Computed values

Formula & Space group & System & Theory & Specific surface energy [J m⁻²] \\
\hline
Ru2Si & Pnma & (010) slab & r²SCAN & 2.4 \\
CsRh2Sb2 & I4/mmm & (001) slab, different surface termination & r²SCAN+rVV10 & 0.6 \\
Li3Pd8Pb5 & Pm-3m & (111) slab & r²SCAN+rVV10 & 0.9 \\
beta-gallium telluride & - & (0001) slab & r²SCAN+rVV10 & 0.1 \\